Relaxed structures from a DFT study of Ir(MeCp)(cod) adsorbed on Ir(211) precovered with 7.7 CO per nm²

They can include metastable forms and reference structures, such as a clean host or a free molecule. Learned potentials proposed many of the starting structures, and made any amorphous part.

A slab (C28H19Ir121O14), relaxed in rev-vdW-DF2 with the first 60 atoms held:
182
Lattice="13.643 0 0 -2.7286 13.3674 0 0 0 30" pbc="T T F"
Ir 6.822 0 6
Ir -0.273 1.337 6
Ir 6.276 2.674 6
Ir -0.819 4.01 6
Ir 5.73 5.347 6
Ir -1.364 6.684 6
Ir 5.184 8.02 6
Ir -1.91 9.357 6
Ir 4.639 10.694 6
Ir -2.456 12.031 6
Ir 2.183 0.446 6.788
Ir 8.732 1.782 6.788
Ir 1.637 3.119 6.788
Ir 8.186 4.456 6.788
Ir 1.091 5.792 6.788
Ir 7.64 7.129 6.788
Ir 0.546 8.466 6.788
Ir 7.094 9.803 6.788
Ir 0 11.139 6.788
Ir 6.549 12.476 6.788
Ir 11.187 0.891 7.575
Ir 4.093 2.228 7.575
Ir 10.642 3.565 7.575
Ir 3.547 4.901 7.575
Ir 10.096 6.238 7.575
Ir 3.002 7.575 7.575
Ir 9.55 8.912 7.575
Ir 2.456 10.248 7.575
Ir 9.004 11.585 7.575
Ir 1.91 12.922 7.575
Ir 0 0 8.363
Ir 6.549 1.337 8.363
Ir -0.546 2.674 8.363
Ir 6.003 4.01 8.363
Ir -1.091 5.347 8.363
Ir 5.457 6.684 8.363
Ir -1.637 8.02 8.363
Ir 4.912 9.357 8.363
Ir -2.183 10.694 8.363
Ir 4.366 12.031 8.363
Ir 9.004 0.446 9.151
Ir 1.91 1.782 9.151
Ir 8.459 3.119 9.151
Ir 1.364 4.456 9.151
Ir 7.913 5.792 9.151
Ir 0.819 7.129 9.151
Ir 7.367 8.466 9.151
Ir 0.273 9.803 9.151
Ir 6.822 11.139 9.151
Ir -0.273 12.476 9.151
Ir 4.366 0.891 9.938
Ir 10.914 2.228 9.938
Ir 3.82 3.565 9.938
Ir 10.369 4.901 9.938
Ir 3.274 6.238 9.938
Ir 9.823 7.575 9.938
Ir 2.729 8.912 9.938
Ir 9.277 10.248 9.938
Ir 2.183 11.585 9.938
Ir 8.732 12.922 9.938
Ir 13.346 1.33 10.707
Ir 6.254 2.681 10.7
Ir 12.802 4.016 10.713
Ir 5.717 5.355 10.71
Ir 12.27 6.684 10.717
Ir 5.17 8.011 10.714
Ir 11.718 9.348 10.709
Ir 4.621 10.686 10.7
Ir 11.162 12.026 10.707
Ir 4.068 13.356 10.695
Ir 2.144 0.439 11.468
Ir 8.713 1.784 11.461
Ir 1.616 3.13 11.466
Ir 8.168 4.47 11.487
Ir 1.074 5.792 11.511
Ir 7.615 7.132 11.519
Ir 0.523 8.472 11.527
Ir 7.079 9.793 11.476
Ir -0.021 11.123 11.468
Ir 6.509 12.461 11.484
Ir 11.196 0.898 12.288
Ir 4.103 2.252 12.289
Ir 10.643 3.579 12.295
Ir 3.526 4.895 12.332
Ir 10.079 6.241 12.306
Ir 2.983 7.567 12.306
Ir 9.535 8.896 12.302
Ir 2.458 10.22 12.251
Ir 9.01 11.575 12.29
Ir 1.911 12.935 12.271
Ir 11.975 8.018 13.047
Ir 6.556 1.338 13.066
Ir -0.536 2.655 13.057
Ir 6.004 4.002 13.063
Ir 12.535 5.341 13.061
Ir 5.427 6.678 13.063
Ir 4.897 9.365 13.065
Ir -2.182 10.715 13.059
Ir 0.01 0.007 13.249
Ir 4.41 12.044 13.25
Ir 1.916 1.785 13.75
Ir 8.983 0.485 13.761
Ir 8.43 3.099 13.78
Ir 6.814 11.119 13.763
Ir -0.261 12.474 13.765
Ir 1.297 4.405 13.995
Ir 7.832 5.76 13.992
Ir 0.732 7.121 13.978
Ir 7.273 8.482 13.997
Ir 0.163 9.82 14.028
Ir 2.126 11.566 14.493
Ir 4.323 0.856 14.575
Ir 10.896 2.24 14.584
Ir 3.869 3.545 14.593
Ir 10.344 4.882 14.607
Ir 3.276 6.246 14.62
Ir 9.852 7.586 14.605
Ir 2.741 8.925 14.602
Ir 9.305 10.245 14.589
Ir 8.601 12.9 14.727
C 3.949 12.01 15.227
C 10.578 13.331 15.224
C 0.644 4.094 15.686
C 7.317 5.667 15.749
C 0.169 7.025 15.736
C 6.665 8.62 15.737
H 7.652 2.555 15.826
C -0.408 9.981 15.774
O 0.258 0.111 16.24
O 4.467 12.166 16.285
C 11.262 2.156 16.406
C 10.193 7.676 16.43
C 2.937 9.222 16.424
C 9.633 10.482 16.406
C 7.831 12.74 16.414
C 10.326 4.83 16.462
C 3.448 6.212 16.454
C 3.548 1.332 16.557
C 3.439 2.819 16.61
C 4.834 3.365 16.616
C 4.995 1.014 16.735
C 5.766 2.252 16.789
O 0.276 3.9 16.77
O -0.153 6.973 16.846
O 6.299 8.717 16.831
H 2.728 0.677 16.856
C 7.24 2.348 16.854
H 5.107 4.38 16.888
O 7.027 5.634 16.875
O -0.749 10.099 16.874
H 5.411 0.039 16.982
H 2.565 3.332 17.01
H 7.697 1.405 17.185
O 11.531 2.091 17.531
H 7.569 3.18 17.491
O 9.87 10.663 17.525
O 7.339 12.65 17.456
O 10.271 4.784 17.62
O 3.567 6.152 17.613
O 10.443 7.741 17.559
O 3.076 9.413 17.56
Ir 4.503 2.204 18.608
H 6.308 0.34 19.343
H 5.251 4.645 19.417
H 2.901 4.17 19.538
H 1.265 13.245 19.819
C 5.763 1.101 19.915
C 3.567 3.462 20.048
C 4.968 3.755 19.992
H 7.557 2.216 20.137
C 4.388 0.822 20.214
C 6.65 2.015 20.729
H 1.89 2.402 20.805
C 2.907 2.652 21.143
C 5.96 3.349 21.074
H 6.719 4.137 21.176
C 3.673 1.352 21.452
H 6.992 1.496 21.644
H 2.97 0.588 21.811
H 5.446 3.288 22.044
H 2.786 3.268 22.055
H 4.401 1.504 22.263

A slab (C28H19Ir121O14), relaxed in rev-vdW-DF2 with the first 60 atoms held:
182
Lattice="13.643 0 0 -2.7286 13.3674 0 0 0 30" pbc="T T F"
Ir 6.822 0 6
Ir -0.273 1.337 6
Ir 6.276 2.674 6
Ir -0.819 4.01 6
Ir 5.73 5.347 6
Ir -1.364 6.684 6
Ir 5.184 8.02 6
Ir -1.91 9.357 6
Ir 4.639 10.694 6
Ir -2.456 12.031 6
Ir 2.183 0.446 6.788
Ir 8.732 1.782 6.788
Ir 1.637 3.119 6.788
Ir 8.186 4.456 6.788
Ir 1.091 5.792 6.788
Ir 7.64 7.129 6.788
Ir 0.546 8.466 6.788
Ir 7.094 9.803 6.788
Ir 0 11.139 6.788
Ir 6.549 12.476 6.788
Ir 11.187 0.891 7.575
Ir 4.093 2.228 7.575
Ir 10.642 3.565 7.575
Ir 3.547 4.901 7.575
Ir 10.096 6.238 7.575
Ir 3.002 7.575 7.575
Ir 9.55 8.912 7.575
Ir 2.456 10.248 7.575
Ir 9.004 11.585 7.575
Ir 1.91 12.922 7.575
Ir 0 0 8.363
Ir 6.549 1.337 8.363
Ir -0.546 2.674 8.363
Ir 6.003 4.01 8.363
Ir -1.091 5.347 8.363
Ir 5.457 6.684 8.363
Ir -1.637 8.02 8.363
Ir 4.912 9.357 8.363
Ir -2.183 10.694 8.363
Ir 4.366 12.031 8.363
Ir 9.004 0.446 9.151
Ir 1.91 1.782 9.151
Ir 8.459 3.119 9.151
Ir 1.364 4.456 9.151
Ir 7.913 5.792 9.151
Ir 0.819 7.129 9.151
Ir 7.367 8.466 9.151
Ir 0.273 9.803 9.151
Ir 6.822 11.139 9.151
Ir -0.273 12.476 9.151
Ir 4.366 0.891 9.938
Ir 10.914 2.228 9.938
Ir 3.82 3.565 9.938
Ir 10.369 4.901 9.938
Ir 3.274 6.238 9.938
Ir 9.823 7.575 9.938
Ir 2.729 8.912 9.938
Ir 9.277 10.248 9.938
Ir 2.183 11.585 9.938
Ir 8.732 12.922 9.938
Ir 6.812 0.002 10.703
Ir 13.36 1.34 10.71
Ir 6.275 2.671 10.705
Ir 12.817 4.013 10.714
Ir 5.717 5.346 10.709
Ir 12.267 6.678 10.717
Ir 5.175 8.011 10.702
Ir 11.713 9.349 10.708
Ir 4.623 10.684 10.712
Ir 11.176 12.031 10.704
Ir 2.136 0.447 11.511
Ir 8.723 1.775 11.514
Ir 1.614 3.104 11.516
Ir 8.174 4.455 11.504
Ir 1.069 5.796 11.519
Ir 7.623 7.112 11.494
Ir 0.5 8.45 11.514
Ir 7.06 9.794 11.485
Ir -0.026 11.13 11.476
Ir 6.522 12.475 11.496
Ir 11.185 0.92 12.25
Ir 4.09 2.231 12.283
Ir 10.634 3.579 12.304
Ir 3.521 4.876 12.287
Ir 10.083 6.228 12.287
Ir 3 7.564 12.306
Ir 9.539 8.921 12.266
Ir 2.447 10.256 12.258
Ir 9.002 11.582 12.258
Ir 1.91 12.921 12.27
Ir 6.524 1.323 13.035
Ir 5.979 4.003 13.019
Ir 13.082 2.665 13.056
Ir 12.529 5.346 13.061
Ir 5.44 6.703 13.059
Ir 11.446 10.684 13.065
Ir 4.381 12.015 13.113
Ir 4.888 9.339 13.153
Ir -2.689 13.355 13.243
Ir -1.622 8.044 13.263
Ir 7.31 8.476 13.844
Ir 6.76 11.133 13.804
Ir -0.241 12.441 13.847
Ir 0.32 9.82 13.885
Ir 8.913 0.435 13.994
Ir 1.918 1.749 13.986
Ir 8.375 3.102 13.956
Ir 1.297 4.423 13.967
Ir 7.802 5.769 13.984
Ir 0.811 7.152 13.991
Ir 9.696 7.599 14.533
Ir 2.274 11.579 14.53
Ir 8.637 12.924 14.47
Ir 4.439 0.863 14.607
Ir 10.953 2.247 14.597
Ir 3.92 3.581 14.597
Ir 10.385 4.906 14.603
Ir 3.307 6.215 14.591
Ir 2.758 8.962 14.635
Ir 9.178 10.301 14.572
C 11.488 8.15 15.244
C 10.478 13.082 15.214
C -0.498 11.071 15.314
C 7.791 2.981 15.705
C 0.58 4.195 15.659
C 7.165 5.628 15.699
Ir 4.874 10.436 15.675
C 8.7 0.415 15.814
C 1.79 1.662 15.843
C 0.467 6.992 15.803
C 7.203 8.441 15.982
H 6.478 7.684 16.262
O -1.699 8.408 16.302
O 10.971 13.064 16.288
C 4.668 0.85 16.436
C 11.306 2.155 16.417
C 4.389 3.561 16.395
C 10.613 5.238 16.413
C 3.329 6.034 16.433
C 8.646 8.172 16.365
O -0.833 11.008 16.447
H 4.661 7.932 16.498
C 6.847 9.806 16.502
H 1.654 11.689 16.486
C 9.202 9.509 16.627
C 8.191 10.522 16.561
H 3.82 12.737 16.607
O 0.136 4.043 16.714
O 7.452 2.9 16.806
O 6.783 5.563 16.792
C 2.769 8.87 16.763
H 7.993 12.688 16.845
O 0.346 6.855 16.943
O 8.657 0.51 16.971
O 1.796 1.667 16.997
H 2.323 7.9 16.983
C 4.244 8.825 16.977
C 3.742 11.737 17.03
H 8.86 7.371 17.088
H 10.167 9.662 17.115
C 2.323 11.328 17.329
H 0.918 9.723 17.448
C 8.374 11.784 17.352
O 11.544 2.084 17.55
O 4.704 3.584 17.508
O 10.77 5.448 17.544
O 4.809 0.851 17.589
O 3.29 5.93 17.59
H 6.59 9.701 17.566
C 1.998 9.873 17.591
H 9.429 11.964 17.587
C 4.876 11.302 17.746
H 5.709 11.996 17.773
H 1.947 11.961 18.154
H 7.816 11.703 18.303
C 4.687 8.89 18.441
H 5.641 8.357 18.56
H 2.18 9.634 18.656
C 4.807 10.341 18.917
H 3.961 8.318 19.044
H 5.698 10.474 19.548
H 3.949 10.626 19.548

A slab (C28H19Ir121O14), relaxed in rev-vdW-DF2 with the first 60 atoms held:
182
Lattice="13.643 0 0 -2.7286 13.3674 0 0 0 30" pbc="T T F"
Ir 6.822 0 6
Ir -0.273 1.337 6
Ir 6.276 2.674 6
Ir -0.819 4.01 6
Ir 5.73 5.347 6
Ir -1.364 6.684 6
Ir 5.184 8.02 6
Ir -1.91 9.357 6
Ir 4.639 10.694 6
Ir -2.456 12.031 6
Ir 2.183 0.446 6.788
Ir 8.732 1.782 6.788
Ir 1.637 3.119 6.788
Ir 8.186 4.456 6.788
Ir 1.091 5.792 6.788
Ir 7.64 7.129 6.788
Ir 0.546 8.466 6.788
Ir 7.094 9.803 6.788
Ir 0 11.139 6.788
Ir 6.549 12.476 6.788
Ir 11.187 0.891 7.575
Ir 4.093 2.228 7.575
Ir 10.642 3.565 7.575
Ir 3.547 4.901 7.575
Ir 10.096 6.238 7.575
Ir 3.002 7.575 7.575
Ir 9.55 8.912 7.575
Ir 2.456 10.248 7.575
Ir 9.004 11.585 7.575
Ir 1.91 12.922 7.575
Ir 0 0 8.363
Ir 6.549 1.337 8.363
Ir -0.546 2.674 8.363
Ir 6.003 4.01 8.363
Ir -1.091 5.347 8.363
Ir 5.457 6.684 8.363
Ir -1.637 8.02 8.363
Ir 4.912 9.357 8.363
Ir -2.183 10.694 8.363
Ir 4.366 12.031 8.363
Ir 9.004 0.446 9.151
Ir 1.91 1.782 9.151
Ir 8.459 3.119 9.151
Ir 1.364 4.456 9.151
Ir 7.913 5.792 9.151
Ir 0.819 7.129 9.151
Ir 7.367 8.466 9.151
Ir 0.273 9.803 9.151
Ir 6.822 11.139 9.151
Ir -0.273 12.476 9.151
Ir 4.366 0.891 9.938
Ir 10.914 2.228 9.938
Ir 3.82 3.565 9.938
Ir 10.369 4.901 9.938
Ir 3.274 6.238 9.938
Ir 9.823 7.575 9.938
Ir 2.729 8.912 9.938
Ir 9.277 10.248 9.938
Ir 2.183 11.585 9.938
Ir 8.732 12.922 9.938
Ir 6.813 0.002 10.703
Ir 13.361 1.339 10.713
Ir 6.273 2.67 10.705
Ir 12.816 4.011 10.712
Ir 5.718 5.345 10.708
Ir 12.268 6.677 10.709
Ir 5.177 8.009 10.702
Ir 11.712 9.355 10.707
Ir 4.615 10.683 10.715
Ir 11.176 12.036 10.703
Ir 2.137 0.432 11.549
Ir 8.722 1.777 11.514
Ir 1.614 3.102 11.516
Ir 8.173 4.457 11.503
Ir 1.069 5.792 11.512
Ir 7.623 7.114 11.494
Ir 0.51 8.447 11.497
Ir 7.059 9.795 11.485
Ir -0.028 11.136 11.482
Ir 6.522 12.474 11.496
Ir 11.182 0.927 12.249
Ir 4.089 2.229 12.286
Ir 10.632 3.588 12.302
Ir 3.522 4.876 12.285
Ir 10.084 6.239 12.29
Ir 3.002 7.556 12.303
Ir 9.541 8.928 12.271
Ir 2.451 10.258 12.251
Ir 9.002 11.584 12.257
Ir 1.898 12.925 12.275
Ir 6.521 1.323 13.033
Ir 5.982 4.004 13.019
Ir 13.079 2.67 13.057
Ir 12.528 5.352 13.055
Ir 5.443 6.701 13.062
Ir 11.458 10.693 13.059
Ir 4.375 12.015 13.106
Ir -1.618 8.059 13.219
Ir 4.891 9.332 13.153
Ir 0.03 0.003 13.26
Ir 7.326 8.476 13.845
Ir 0.355 9.799 13.783
Ir 6.75 11.125 13.806
Ir 8.896 0.435 13.993
Ir 1.921 1.767 13.988
Ir 8.374 3.106 13.955
Ir 1.294 4.426 13.965
Ir 7.815 5.778 13.977
Ir 0.797 7.143 14.002
Ir -0.283 12.402 14.018
Ir 2.242 11.552 14.521
Ir 8.606 12.923 14.456
Ir 4.455 0.866 14.603
Ir 10.937 2.251 14.593
Ir 3.931 3.585 14.599
Ir 10.393 4.915 14.602
Ir 3.294 6.213 14.59
Ir 9.731 7.618 14.557
Ir 2.739 8.956 14.623
Ir 9.175 10.315 14.581
C 11.499 8.362 15.179
C 10.386 13.287 15.229
C 7.818 2.996 15.714
C 0.561 4.222 15.654
C 7.188 5.638 15.697
Ir 4.862 10.416 15.676
C 8.674 0.405 15.811
C 0.372 7.027 15.794
C -0.65 11.945 15.77
C 1.832 1.747 15.851
C 7.204 8.443 15.978
O -1.635 8.791 16.161
O 13.536 0.046 16.327
H 6.482 7.683 16.257
C 4.715 0.866 16.429
C 11.223 2.231 16.428
C 4.426 3.588 16.39
C 10.632 5.318 16.397
C 3.257 6.01 16.431
C 8.649 8.185 16.37
H 1.677 11.669 16.448
H 4.632 7.906 16.49
C 6.835 9.804 16.503
C 9.187 9.528 16.64
C 8.172 10.533 16.566
H 3.826 12.716 16.609
O 0.107 4.083 16.706
O 7.503 2.922 16.822
O 6.817 5.575 16.793
C 2.745 8.856 16.752
O 0.182 6.923 16.93
O -0.805 11.623 16.872
H 7.957 12.697 16.861
O 8.622 0.493 16.968
O 1.875 1.773 17.005
H 2.287 7.89 16.967
C 4.22 8.801 16.97
C 3.744 11.717 17.033
H 8.862 7.39 17.101
H 10.147 9.688 17.134
C 2.323 11.317 17.316
H 0.896 9.729 17.413
C 8.355 11.796 17.356
O 4.754 3.622 17.498
O 10.796 5.557 17.523
O 4.875 0.874 17.581
O 11.414 2.202 17.57
O 3.172 5.89 17.584
H 6.582 9.688 17.567
C 1.977 9.866 17.574
H 9.413 11.984 17.573
C 4.871 11.276 17.753
H 5.707 11.966 17.784
H 1.927 11.962 18.122
H 7.818 11.706 18.318
C 4.666 8.86 18.433
H 5.62 8.326 18.547
H 2.141 9.625 18.642
C 4.791 10.309 18.917
H 3.941 8.287 19.037
H 3.931 10.595 19.545
H 5.679 10.433 19.554

A slab (C28H19Ir121O14), relaxed in rev-vdW-DF2 with the first 60 atoms held:
182
Lattice="13.643 0 0 -2.7286 13.3674 0 0 0 30" pbc="T T F"
Ir 6.822 0 6
Ir -0.273 1.337 6
Ir 6.276 2.674 6
Ir -0.819 4.01 6
Ir 5.73 5.347 6
Ir -1.364 6.684 6
Ir 5.184 8.02 6
Ir -1.91 9.357 6
Ir 4.639 10.694 6
Ir -2.456 12.031 6
Ir 2.183 0.446 6.788
Ir 8.732 1.782 6.788
Ir 1.637 3.119 6.788
Ir 8.186 4.456 6.788
Ir 1.091 5.792 6.788
Ir 7.64 7.129 6.788
Ir 0.546 8.466 6.788
Ir 7.094 9.803 6.788
Ir 0 11.139 6.788
Ir 6.549 12.476 6.788
Ir 11.187 0.891 7.575
Ir 4.093 2.228 7.575
Ir 10.642 3.565 7.575
Ir 3.547 4.901 7.575
Ir 10.096 6.238 7.575
Ir 3.002 7.575 7.575
Ir 9.55 8.912 7.575
Ir 2.456 10.248 7.575
Ir 9.004 11.585 7.575
Ir 1.91 12.922 7.575
Ir 0 0 8.363
Ir 6.549 1.337 8.363
Ir -0.546 2.674 8.363
Ir 6.003 4.01 8.363
Ir -1.091 5.347 8.363
Ir 5.457 6.684 8.363
Ir -1.637 8.02 8.363
Ir 4.912 9.357 8.363
Ir -2.183 10.694 8.363
Ir 4.366 12.031 8.363
Ir 9.004 0.446 9.151
Ir 1.91 1.782 9.151
Ir 8.459 3.119 9.151
Ir 1.364 4.456 9.151
Ir 7.913 5.792 9.151
Ir 0.819 7.129 9.151
Ir 7.367 8.466 9.151
Ir 0.273 9.803 9.151
Ir 6.822 11.139 9.151
Ir -0.273 12.476 9.151
Ir 4.366 0.891 9.938
Ir 10.914 2.228 9.938
Ir 3.82 3.565 9.938
Ir 10.369 4.901 9.938
Ir 3.274 6.238 9.938
Ir 9.823 7.575 9.938
Ir 2.729 8.912 9.938
Ir 9.277 10.248 9.938
Ir 2.183 11.585 9.938
Ir 8.732 12.922 9.938
Ir 13.346 1.332 10.712
Ir 6.251 2.674 10.707
Ir 12.803 4.009 10.714
Ir 5.714 5.349 10.712
Ir 12.264 6.681 10.712
Ir 5.162 8.017 10.716
Ir 11.709 9.352 10.717
Ir 4.626 10.687 10.709
Ir 11.172 12.026 10.708
Ir 4.067 13.359 10.707
Ir 2.164 0.44 11.475
Ir 8.71 1.779 11.468
Ir 1.616 3.126 11.478
Ir 8.162 4.466 11.48
Ir 1.075 5.779 11.495
Ir 7.624 7.123 11.495
Ir 0.525 8.462 11.487
Ir 7.074 9.808 11.501
Ir -0.015 11.115 11.491
Ir 6.529 12.461 11.478
Ir 11.189 0.894 12.285
Ir 4.096 2.239 12.291
Ir 10.645 3.578 12.294
Ir 3.533 4.904 12.298
Ir 10.085 6.238 12.305
Ir 3.004 7.574 12.302
Ir 9.544 8.921 12.303
Ir 2.444 10.241 12.295
Ir 9.002 11.589 12.296
Ir 1.917 12.909 12.291
Ir 0.022 0.006 13.105
Ir 6.561 1.338 13.081
Ir 13.085 2.655 13.077
Ir 5.994 4.003 13.079
Ir 12.542 5.354 13.075
Ir 5.442 6.687 13.088
Ir 12 8.008 13.084
Ir 4.911 9.348 13.076
Ir 11.453 10.705 13.077
Ir 4.355 12.038 13.081
Ir 8.958 0.45 13.761
Ir 1.898 1.747 13.778
Ir 8.414 3.102 13.762
Ir 0.784 7.121 13.778
Ir 7.338 8.466 13.785
Ir -0.302 12.497 13.784
Ir 1.267 4.417 13.999
Ir 7.823 5.774 14.002
Ir 0.186 9.78 13.998
Ir 6.74 11.132 13.99
Ir 4.404 0.898 14.59
Ir 10.765 2.208 14.634
Ir 3.808 3.548 14.594
Ir 10.392 4.899 14.593
Ir 3.202 6.23 14.614
Ir 9.784 7.581 14.601
Ir 2.771 8.915 14.595
Ir 9.269 10.249 14.603
Ir 2.138 11.585 14.601
Ir 8.778 12.949 14.575
C 0.716 4.112 15.731
C 7.239 5.611 15.746
C -0.395 9.561 15.732
C 6.231 11.184 15.766
C 12.14 0.046 16.249
C 5.378 1.014 16.167
C 3.434 8.997 16.328
C 10.263 2.154 16.418
C 4.06 3.582 16.431
C 10.914 4.961 16.376
C 9.503 10.494 16.427
C 2.98 6.229 16.459
C 9.821 7.625 16.46
C 2.182 11.559 16.456
O 0.416 3.895 16.828
O 6.893 5.518 16.845
O -0.752 9.421 16.825
O 5.943 11.241 16.884
H 2.023 1.112 17.071
O 6.058 1.109 17.101
O 12.621 0.348 17.263
O 3.923 9.045 17.378
O 9.908 2.101 17.519
O 11.298 5.003 17.469
H -1.642 11.98 17.54
O 4.243 3.598 17.577
O 2.785 6.22 17.601
O 9.838 7.646 17.618
O 9.695 10.641 17.564
O 2.225 11.543 17.614
C 2.319 0.464 17.895
C -0.908 12.51 18.142
H 12.479 2.691 18.87
C 3.228 0.795 18.957
H 3.795 1.717 19.048
C -0.295 11.999 19.331
H 1.113 3.166 19.399
H 0.301 9.96 19.464
H -1.447 10.206 19.636
H 9.745 12.71 19.659
C 0.584 13.024 19.835
Ir 1.256 0.504 19.871
H 11.05 1.19 19.921
C 12.699 2.59 19.942
C -0.465 10.628 19.891
C 0.559 2.523 20.094
C 12.831 0.086 20.378
H 12.308 3.509 20.421
C 11.977 1.341 20.492
H 1.229 12.932 20.705
H -0.343 10.622 20.983
C 1.237 2.135 21.288
H 2.263 2.499 21.406
H 11.137 11.889 21.429
C 10.953 12.969 21.411
H 11.674 1.491 21.54
C 0.512 1.806 22.588
H -0.433 2.368 22.634
C 0.256 0.294 22.74
H -1.6 13.194 23.222
H 13.038 0.11 23.411
H 1.119 2.158 23.436
